crystal & case & theory & remark & ZPE-uncorrected reaction energy (electronic energies only) [eV] & reaction Gibbs energy at 200 °C with all gaseous species at partial pressures of 1 bar [eV] & reaction Gibbs energy at 300 °C with all gaseous species at partial pressures of 1 bar [eV] & reaction Gibbs energy at 400 °C with all gaseous species at partial pressures of 1 bar [eV] \\
\hline
reaction Ru(cymene)(chd)(g) + 2 CH3CH(CH3)OH(g) → Ru(s) + C6H6(g) + 2 CH3C(CH3)O(g) + 5 C2H4(g) & chd: 1,3-cyclohexadiene, cymene: p-cymene & optB88-vdW//rev-vdW-DF2 & this method missed its lab check, putting depositions too far uphill & 3.41 & -1.26 & -2.13 & -2.98 \\
overall reaction Rh(CH2CHCH2)(CO)2 (g) + 4 O2 (g) → Rh (s) + 5 CO2 (g) + 5/2 H2 (g) & - & RPBE//rev-vdW-DF2 & this method missed its lab check, putting depositions too far uphill & -16.51 & -17.83 & -18.04 & -18.26 \\
the reaction Ir(C2H4)2Cp(g) + 5/2 HCHO(g) → Ir(s) + 9/2 C2H4(g) + 5/2 CO(g) & - & rev-vdW-DF2 & this method missed its lab check, putting depositions too far uphill & 0.84 & -2.04 & -2.60 & -3.15 \\
reaction Mo((CH3)3CN)2(N(CH3)2)2(g) → Mo(s) + (CH3)3CNH2(g) + CH3C(CH2)CH3(g) + 2 CH3NCH2(g) + 1/2 H2(g) + 1/2 N2(g) & - & r²SCAN+rVV10//rev-vdW-DF2 & this method missed its lab check, putting depositions too far uphill & 2.61 & -0.66 & -1.27 & -1.88 \\